r2SCAN gives a C-for-Si substitution next to an O-for-N substitution (C_Si–O_N) in beta-silicon nitride in P63/m, no. 176 (charge -2, C1 symmetry, atom: the defect's C, with 2 N and 1 Si as neighbours) a single-atom (Einstein) wavenumber (stiffest axis, with all other atoms held) of 915 cm-1, a single-atom (Einstein) wavenumber (middle axis, with all other atoms held) of 834 cm-1 and a single-atom (Einstein) wavenumber (softest axis, with all other atoms held) of 443 cm-1.
r2SCAN+rVV10 gives the TiN(100)-supported Ni_5 cluster (bare support) (minimum-energy piled-up or vertical arrangement) a shortest Ni-Ni distance within the cluster of 2.34 Å, a shortest distance to a surface N atom of 1.83 Å, a net Bader charge on the cluster of -0.47 e, a net Hirshfeld spin moment on the cluster of 1.2 μB and an adhesion energy against the free cluster frozen in this shape (positive if bound) of 7.83 eV.